DFT results

In2SbTe2 in No. 166 was studied in r²SCAN+rVV10, where its atomic volume equals 35.5 Å^3/atom. Mn2FeMoO6 in P1 was studied in r²SCAN+U, where its density equals 5.32 g/cm³.